Calculated properties

Y2IrSe5 [C2/c] was studied in a learned potential, on a structure that the potential relaxed and DFT didn't, where its mean atomic volume of the structure optimised with a machine-learned potential and not with DFT equals 23.74 Å^3/atom, its MLIP formation energy (MLIP-relaxed structure, no DFT relaxation) equals -1.266 eV/atom and its MLIP energy above competing phases (MLIP-relaxed structure, no DFT relaxation) equals 258 meV/atom. Within r2SCAN, a tetragonal Mn3Pd(112) slab [P-4m2] is found to have a work function φ of 4.1 eV. Within r2SCAN+U, TlFeO2 [P42/mnm] is found to have an average volume per atom of 22 Å^3/atom. Be4NiO5 [Pmn21] was studied in r2SCAN+U, where its density ρ equals 3.93 g/cc and its signed distance to the hull of all other phases (positive above) equals 46 meV/atom.